Calculated properties

DFT (r2SCAN) predicts that interstitial Ru at the perfect screw dislocation in Si in Fd-3m (Burgers vector 1/2⟨110⟩, line along ⟨110⟩, core structure: glide set, reconstructed with a double period, one defect per 15.4 Å of line) (remark: not checked against measurements) has a (0/-1) transition level above the bulk valence band maximum for the defect in bulk material of 0.77 eV.